## amorphous mixed oxide of indium, gallium and zinc in the atomic proportions 3:2:1, In atom (neighbours O at 2.08, 2.10, 2.17, 2.18 and 2.29 Å; nearest metal In at 3.20 Å; 2.25 Å from the defect) at an O vacancy (charge +1; the missing O was bonded to 3 In and 1 Ga; nearest metals Ga at 1.8 Å, In at 2.3 Å, In at 2.6 Å, In at 2.7 Å and In at 3.7 Å)
LAK on r²SCAN geometries results
remark: not checked against measurements; a learned potential made the glass; the isotropic part lacks core polarization; this form is never the stable one in HSE06
a_iso(¹¹⁵In): 475 MHz
¹¹⁵In HFCC (smallest-magnitude principal component): 454 MHz
intermediate-magnitude principal value of the ¹¹⁵In hyperfine tensor: 456 MHz
largest-magnitude principal value of the ¹¹⁵In hyperfine tensor: 514 MHz

## gas-phase dissociative electron attachment e⁻ + SiF3(Me-amd) → SiF2(Me-amd) + F⁻, Me-amd: N,N'-dimethylacetamidinato
PBE0-D3(BJ)//ωB97X-D3(BJ) results
remark: not checked against measurements
thermodynamic threshold energy at 0 K: 3.44 eV

## aqueous reaction of HF₂⁻ and NH₄⁺ with Si(NHSiH₃)₂F-NHSiH₃ (a model cluster for Si3N4) that breaks the Si–N bond, microsolvated by 3 additional H2O, c(preassociated etchant) = 1 mol/L, associative path
B3LYP-D4/C-PCM results
remark: this method missed its lab check; ωB97M-V's Si-N barriers are far below those from measured etch rates
increase in Gibbs energy at 25 °C across the pair of points setting the barrier in ωB97M-V: 55.7 kJ mol⁻¹

## interstitial H near the interface of amorphous HfO2 on amorphous InGa3Zn2O8, 6.0 Å into the amorphous HfO2 from interface 2, bonded to 1 O at charge +1, bonded to 2 Hf at charge -1
HSE06 results
remark: one site in one model; one charge is only metastable; not converged with the cell's size; this method missed its lab check; includes rebonding
charge transition level above the a-InGa₃Zn₂O₈ VBM for 0 → +1, at the fixed geometry of the initial charge state: 0.31 eV
E(q = +1, geometry of q = 0) − E(q = +1, relaxed geometry): 5.30 eV
mass-weighted structural difference between the equilibrium geometries in charge states +1 and 0: 15.9 amu^½ Å

## Zr–Zr pair (neutral atoms, isolated), most stable electronic state found, E = 0 for the dissociated atoms
scalar-relativistic MP2 results
remark: not checked against measurements; far from CCSD(T), as second order isn't enough
two-body interaction energy at 1.5 Å separation: 15.68 eV
two-body interaction energy at 1.6 Å separation: 7.420 eV
two-body interaction energy at 1.8 Å separation: -0.884 eV
two-body interaction energy at 2 Å separation: -3.944 eV
two-body interaction energy at 2.2 Å separation: -4.954 eV

## InGaZnO4 [P2/m], interstitial O, Ga and Zn ordered in rows, charge +1, spin 1/2, about Cs symmetry, nucleus: O with 1 Zn at 2.00 Å and 3 In at 2.15 to 2.18 Å, 3.8 Å from the atom with the most spin, mean of 2 alike
DD-PBE0 on HSE06 geometries results
remark: the state is in doubt
isotropic hyperfine parameter a for ¹⁷O: -4.99 MHz
uniaxial hyperfine constant b of the oxygen-17 nucleus (A∥ = a + 2b): -4.59 MHz
¹⁷O CQ: 0.92 MHz
local spin population from Voronoi analysis: 0.025 electrons

## interstitial Cl in amorphous In-Zn oxide (In:Zn = 1:5), at a site where it rests at charge -1 as a chloride ion, with Cl bonded to Zn at 2.44 Å, Zn at 2.59 Å, In at 2.72 Å, Zn at 2.78 Å, Fermi level at the conduction band minimum, against ½Cl2
r²SCAN results
remark: a learned potential made the glass; not checked against measurements; one site in one model
formation energy of the defect in the -1 charge state: -0.30 eV

## monoclinic HfO₂ [P2₁/c, no. 14], F-F pair (F_O–Fᵢ), charge -1, spin 1/2, on the O site with 3 Hf at a mean 2.08 Å, about C1 symmetry, nucleus: O with 4 Hf at 2.12 to 2.30 Å, 2.12 Å from the atom with the most spin
HSE06 results
¹⁷O A-tensor eigenvalue of smallest magnitude: 2.22 MHz
¹⁷O A-tensor eigenvalue of intermediate magnitude: 3.15 MHz
largest-magnitude principal value of the ¹⁷O hyperfine tensor: -14.0 MHz
core spin-polarisation contribution to A_iso(¹⁷O): 3.07 MHz

## gaseous InClI2, name: chlorodiiodoindium
ωB97X-D3(BJ) results
Hirshfeld charge of the indium atom: 0.50 e
Hirshfeld charge of the chlorine atom: -0.25 e
net charge on each I atom from Hirshfeld population analysis: -0.12 e

## reaction RhO(MeCp)* → RhO* + (MeCp)* on Rh(111)
RPBE//rev-vdW-DF2 results
remark: this method puts whole depositions too far uphill
surface reaction energy ΔE, each adsorbate in its own cell: 0.78 eV

## neutral O atom interacting with a neutral Hf atom in vacuum, most stable electronic state found, E = 0 for the dissociated atoms
scalar-relativistic LDA results
remark: not checked against measurements; lacks spin-orbit coupling, which matters here
two-body interaction energy at 0.8 Å separation: 138.5 eV
two-body interaction energy at 0.9 Å separation: 76.43 eV
two-body interaction energy at 1 Å separation: 41.28 eV
two-body interaction energy at 1.1 Å separation: 20.03 eV
two-body interaction energy at 1.2 Å separation: 6.946 eV
two-body interaction energy at 1.3 Å separation: -1.131 eV

## AlOF (amorphous), top Al atom (originally bonded to 4 F and 2 O) carrying 1 CH3 (the surface has 1 F fewer), rebuilt surface geometry, in-plane cell area 1.39 nm²
r²SCAN+rVV10 results
remark: one site of one small amorphous model
QTAIM charge of the Al atom: 2.55 e
total Bader charge on the ligands: -0.75 e
distance the Al atom is displaced outwards: 0.07 Å
shortest Al–surface bond length: 1.84 Å
residual coordination number of the Al atom to the surface: 5

## a-Si₃N₄ with 4.3 NH₂/nm² and 4.3 NH/nm², aniline adsorbed, 10 Pa gas pressure, 1.16 nm² cell
transition-state theory on rev-vdW-DF2//r²SCAN+rVV10 results
remark: not checked against measurements; one patch of a glass that a learned potential made; the reference surface relaxed to a lower form; the slab has a lower form
log10 θ_mol,eq (fractional, non-reactive) at 250 °C: -5.9

## amorphous In2O3, In atom (neighbours O at 2.10, 2.18, 2.22 and 2.32 Å; H at 1.78 Å; nearest metal In at 3.27 Å; 1.77 Å from the defect) at an O vacancy holding one H (charge +1; as H on metal; the missing O was bonded to 4 In; nearest metals In at 1.8 Å, In at 2.6 Å, In at 2.6 Å, In at 3.6 Å and In at 3.6 Å)
HSE06 on r²SCAN geometries results
remark: such values missed their lab check, which had only other elements; a learned potential made the glass; includes a lasting rearrangement of the glass
quadrupole coupling constant C_Q of ¹¹⁵In: -332 MHz
electric field gradient asymmetry parameter: 0.22

## paired Y_Hf and V_O at the 180° DW on (100) in o-Hf₀.₅Zr₀.₅O₂ (Pca2_1), flipped tetragonal pattern, in-register polar layers, cation layers alternate along c, pair at (0, 0, 0) and (0.25, -0.25, 0.25) of nonpolar parent cell, total charge +1, O site CN 3, DW area 51 Å²/pair
HSE06 on r²SCAN+rVV10 geometries results
remark: not checked against measurements; uncorrected for its images' field, which can attract the wall
unsigned energy difference of the defect between the two domains: 0.006 eV

## Mo/N-terminated β-Mo₂N(001) with adsorbed MoOBr₄
rev-vdW-DF2 results
ΔZPE_ads: 0.02 eV
net Bader charge of the adsorbate: -1.38 e
ΔΦ_ads at an area of 1.08 nm² per adsorbate: 1.29 eV
harmonic ν_max of the adsorbate: 663 1/cm